DFT results

Formula & Space group & System & Functional & Result \\
\hline
K2LiAlP2 & Ibam & - & DD-r2SCANH & computed largest gap near E$_F$ 3.248 eV; computed HOMO-LUMO gap 3.248 eV \\
BaAu$_3$Si & P2$_1$/m & As$_{\mathrm{Si}}$, 1 of 6 replaced & MACE-MPA-0 (machine-learned potential) & substitution energy E$_{sub}$ 0.2 eV \\